Simulation summary

Q: What does DFT (PBEsol) give for inverse Heusler Fe2CoSi (F-43m) (+2% biaxial strain in the (001) plane)?
A: The near-Fermi-level density of states (DOS, window half-width ≈ 0.2 eV) is 0.409 states/eV per atom, the Fermi-surface average of v$_{F}$ is 4.032 10⁵ m/s, the DOS spin polarization near E$_{F}$ is 34.04 %, the maximum spin magnetic moment on a single atom is 2.595 μ_B, the magnetocrystalline anisotropy energy (MAE, easy axis positive) is -0.013 meV/atom and the magnetocrystalline anisotropy energy density (positive for an easy axis) is -0.197 MJ/m³.

Task: estimate the DFT (r2SCAN) result for tetragonal AgBiOSe (P4/nmm, tetragonal).
Answer: average volume per atom 19.1 Å³/atom

Task: estimate the hybrid DFT (HSE06) result for trigonal Au$_{2}$In$_{2}$Sb (P3m1, trigonal).
Answer: calculated electronic band gap 0.00 eV

Task: estimate the hybrid DFT (HSE06) result for rock-salt ScN (Fm-3m) (+0.75% biaxial strain in the (110) plane).
Answer: D$_{calc}$ 4.279 g/cm^3, average nearest-neighbor distance 2.249 Å, shortest center-to-vertex distance in the N coordination polyhedron 2.249 Å, longest N–neighbour distance in the first coordination sphere 2.261 Å and ε$_{⊥}$ (normal to the (110) plane) -0.312 %
Measurements on unstrained ScN (Fm-3m) find a density of 4.298 g/cm³ (X-ray).

Task: estimate the PET-OMat-S (machine-learned potential) result for rhombohedral NbNi$_{4}$ (R$\bar{3}$m, rhombohedral).
Answer: heat of formation 0.15 eV per atom

Q: What does r2SCAN+D3(BJ) give for Eu4PdCuZn2 (P-6m2) (remark: doubtful)?
A: The near-Fermi-level density of states (DOS, window half-width ≈ 0.2 eV) is 0.889 states/eV per atom.

Task: estimate the vdW-DF2 result for MoPt3NiSi7 (Pmm2).
Answer: near-Fermi-level density of states (DOS, window half-width ≈ 0.4 eV) 0.493 states/eV per atom

Task: estimate the SevenNet-l3i5 (machine-learned potential) result for ErLi2Au3 (P4/mmm) (remark: not the ground state; without LO-TO splitting).
Answer: top zone-centre optical mode 341 cm^-1

Q: What does rVV10 give for rhombohedral Sn$_{2}$Se$_{3}$Te (R3m, rhombohedral)?
A: The average volume per atom is 28.4 Å³/atom.

Q: What does DFT (r2SCAN) give for monoclinic NiSnBiSb (Pm, monoclinic)?
A: The near-Fermi-level density of states (DOS, window half-width ≈ 0.2 eV) is 0.506 states/eV per atom.

Task: estimate the DFT (r2SCAN) result for PtNi7 (P-6m2) (-1.2% biaxial strain in the (0001) plane).
Answer: near-Fermi-level density of states (DOS, window half-width ≈ 0.2 eV) 1.369 states/eV per atom, DOS spin polarization near E$_{F}$ -78.02 %, maximum spin magnetic moment on a single atom 0.801 μ_B, E$_{strain}$ 3.961 meV/atom and average in-plane stress (tensile positive) -5.055 GPa

Q: What does DFT (PBEsol) give for hexagonal CoNi$_{5}$ (P$\bar{6}$2m, hexagonal) (-2% biaxial strain in the (0001) plane)?
A: The lattice constant a is 4.159 Å, the lattice parameter c is 4.053 Å, the D$_{calc}$ is 9.638 g/cm^3, the average nearest-neighbor distance is 2.399 Å, the shortest center-to-vertex distance in the Ni coordination polyhedron is 2.396 Å and the longest Ni–neighbour distance in the first coordination sphere is 2.456 Å.

Q: What does PET-OMAD-S (machine-learned potential) give for orthorhombic Ir$_{2}$AgRu$_{4}$ (Imm2, orthorhombic) (at 6 GPa)?
A: The average volume per atom is 13.7 Å³/atom.

Task: estimate the DFT (r2SCAN) result for rhombohedral IrAsF$_{6}$ (R$\bar{3}$, rhombohedral).
Answer: Debye temperature from elastic wave velocities 272.0 K

Task: estimate the r2SCAN+D3(BJ) result for orthorhombic Mo$_{2}$NbSnS$_{8}$ (Amm2, orthorhombic).
Answer: near-Fermi-level density of states (DOS, window half-width ≈ 0.4 eV) 0.374 states/eV per atom

Task: estimate the HSEsol result for rhombohedral CoSc$_{2}$O (R$\bar{3}$m, rhombohedral) (-2% uniaxial strain along [0001]).
Answer: average volume per atom 13.0 Å³/atom